Computed values

MACE-MPA-0 (machine-learned potential) gives Rb2CaCl2I2 (space group I4/mmm) (at 1.5 GPa) a volume of 36.3 Å³/atom. PET-OMAD-S (machine-learned potential) predicts that half-Heusler TiPtGe (space group F-43m) (+0.75% uniaxial strain along [110]) has a volume of 17.3 Å³/atom. r2SCAN-L predicts that A15 Ta3Pt has a volume of 17.4 Å³/atom. optPBE-vdW gives orthorhombic HfTiZr2N (space group Pmmm) a volume of 17.6 Å³/atom.